Compound & Case & Theory & Remark & NQCC C_Q for ¹⁷O [MHz] & EFG asymmetry parameter η \\
\hline
amorphous InGaZnO4 of low density (5.53 g/cm³) & O atom (bonded to 2 In and 1 Zn; 3.57 Å from the defect) at an O vacancy (charge 0; the missing O was bonded to 2 Ga and 3 Zn; nearest metals Zn at 1.7 Å, Ga at 1.7 Å, Ga at 2.3 Å, Zn at 2.4 Å and Zn at 2.5 Å) & DFT-r2SCAN & such values missed their lab check; a learned potential made the glass & 5.15 & 0.41 \\